When SrZn₄Se₅ (#198) is calculated with r2SCAN+rVV10, the total magnetic moment per atom is 0.0 Bohr magnetons per atom.